First-principles data

ScPb$_3$Se$_4$ (#221)
functional: PBEsol
remark: doubtful: the cell and its end members may not have kept one structure
energy relative to the composition-weighted average of ScSe and PbSe in their Fm$\bar{3}$m forms: 147.2 meV/atom

ScPbSe$_2$ (#123)
functional: revPBE
remark: doubtful: it includes the strain energy of another functional's geometry
energy relative to the composition-weighted average of ScSe and PbSe in their Fm$\bar{3}$m forms: 207.2 meV/atom